DFT results

In(acac)3 adsorbed on α-cristobalite SiO2(101) with 4.9 single silanols per nm², molecularly adsorbed at 0.61 per nm² by RPBE-D3//r2SCAN+rVV10 (remark: the same calculation in r2SCAN+rVV10 missed its lab check) -> adsorption energy (negative if bound) -1.33 eV